Compound; Case; Theory; Remark; log10 of the reaction rate per free site in s⁻¹ from the gas at 1 Torr and 100 °C; log10 of the reaction rate per free site in s⁻¹ from the gas at 1 Torr and 200 °C; log10 of the reaction rate per free site in s⁻¹ from the gas at 1 Torr and 300 °C; log10 of the reaction rate per free site in s⁻¹ from the gas at 1 Torr and 400 °C; log₁₀ of the first-order rate constant for reaction from the adsorbed state, in s⁻¹, at 100 °C; log₁₀ of the first-order rate constant for reaction from the adsorbed state, in s⁻¹, at 200 °C
hydroxylated α-cristobalite SiO2(101) with 4.9 single silanols per nm²; "reaction O-Ni(iPr-amd)* + H2S → O-Ni(SH)* + HiPr-amd (co-reactant's ligand exchange; following O-H* + Ni(iPr-amd)2 → O-Ni(iPr-amd)* + HiPr-amd; the grafted Ni is bonded to one O and one OH of the surface; iPr-amd = N,N'-diisopropylacetamidinato), 1.63 nm² surface cell"; transition-state theory on RPBE//r2SCAN+rVV10; "r2SCAN+rVV10 missed its lab check on barriers; a lower path may exist; a spin crossing wasn't calculated; the reference surface isn't in its lowest form; the reference surface relaxed to a lower form"; -7.8; -5.9; -4.7; -3.8; -0.5; 2.3